Computed values

- Cu(SCN)2 (P-1): r²SCAN+rVV10 rms displacement u_rms of N along [100] at T = 298 K 0.190 angstrom, root-mean-square displacement of nitrogen atoms along b at 298 K 0.123 angstrom, N c-axis RMS displacement at 298 K 0.177 angstrom, rms displacement u_rms of S along [100] at T = 298 K 0.179 angstrom, root-mean-square displacement of sulfur atoms along b at 298 K 0.128 angstrom, S c-axis RMS displacement at 298 K 0.165 angstrom
- MoTiN2 (P4/mmm): r²SCAN elastic bulk modulus 290 GPa
- CaU(PO4)2 (Pnma): r²SCAN+U and HSE06 wavenumber of the most intense infrared band 958 cm^-1, absolute infrared intensity of the most intense band 2660 km/mol, summed IR intensity ΣI_IR 10997 km/mol, max. polar LO freq. 1170 cm^-1
- La2MgRuO6 (R-3), at 300 K: r²SCAN frequency at 50% cumulative lattice thermal conductivity 67 cm^-1, frequency at 90% cumulative lattice thermal conductivity 410 cm^-1
- CuTa2O6 (P-1), at 300 K: r²SCAN 50% thermal conductivity accumulation frequency at 100 nm grain size 83 cm^-1, 90% thermal conductivity accumulation frequency at 100 nm grain size 302 cm^-1
- Ti2HfN3 (Immm): r²SCAN ħω_p 7.0 eV, rms Fermi velocity 0.70 ×10⁶ m/s, logarithmic average phonon frequency ω_log 27 meV, λ-weighted rms phonon frequency √⟨ω²⟩ 36 meV, λ⟨(ħω)²⟩ 1100 meV², median phonon energy weighted by α²F(ω)/ω 25 meV
- Y5SiS4 (I4/m): r²SCAN temperature coefficient of resistivity at room temperature 0.37 % per K, ρ(77 K) 2.8 μΩ·cm, resistivity of a 8 nm nanowire along the most favorable of the three axes at room temperature 31 μΩ·cm, current-weighted MFP at room temperature 8.1 nm, Drude lifetime τD at room temperature 9.9 fs, κe (Wiedemann–Franz, 300 K) 37 W/m·K
- α-ditantalum carbide, n-type conduction: r²SCAN + spin-orbit coupling (remark: The undoped crystal's own electrons and holes change the coefficient by 10 μV/K or more up to 10²¹ per cm³ at 300 K, up to 10²¹ at 600 K and up to 10²¹ at 900 K, and the second set's often at heavier doping and lower temperature too. Those values hang on the overlap, and on giving electrons and holes the same relaxation time. r2SCAN can close a real gap. HSE06 gives these bands no gap) Seebeck coefficient at room temperature and a carrier concentration of 1e+18 cm⁻³ -27 μV/K, Seebeck coefficient at room temperature and a carrier concentration of 1e+19 cm⁻³ -27 μV/K, Seebeck coefficient at room temperature and a carrier concentration of 1e+20 cm⁻³ -26 μV/K, Seebeck coefficient at room temperature and a carrier concentration of 1e+21 cm⁻³ -24 μV/K